Simulation summary

formula; space group; theory; remark; total magnetic moment per atom [μB per atom]
chalcopyrite copper thiogallate; -; HSE06+D3; -; 0.0
YTeSe; P4/nmm; DFT (r2SCAN); -; 0.0
K2Ti4O9; C2/m; DFT (r2SCAN); -; 0.0
LiSrSnGe; Cmcm; DFT (r2SCAN); -; 0.0
Cs2HgP4O12; #82; r2SCAN+rVV10; -; 0.0
BaAuSi; #194; DFT (r2SCAN); -; 0.0
K2Se (dipotassium selenide); #62; DFT (r2SCAN); -; 0.0
Ba2Cd2BiSb3; #115; r2SCAN+rVV10; -; 0.0
VNiGa; #216; DFT (r2SCAN); -; 0.0
PbBi2Po4; #166; optB86b-vdW; -; 0.0
Ti3CN2; #194; DFT (r2SCAN); -; 0.0
Ta2Mn3OsC; #123; DFT (r2SCAN); -; 0.7
DyPt2Be3; #191; DFT (r2SCAN); 4f moments left out; 0.0
AgZnPO4 (silver zinc phosphate); #82; DFT-PBEsol; -; 0.0
V2Re2NiBe7; #164; DFT (r2SCAN); -; 0.0
double perovskite Cs2AgInF6; #225; r2SCAN+rVV10; -; 0.0